Simulation summary

TASK gives iron incorporated on the niobium sublattice (Fe_{Nb}) in hexagonal niobium monosulfide (P-6m2, #187) (x_Fe = 12.5%) a density of states within about 0.4 eV of the Fermi level of 0.505 states/eV per atom, a spin polarisation near the Fermi level of -9.42 %, a net spin moment of the cell of 2.868 μB and a largest spin moment on one atom of 2.925 μB.
DFT (PBEsol) gives rock-salt indium phosphide a density of states within about 0.4 eV of the Fermi level of 0.512 states/eV per atom.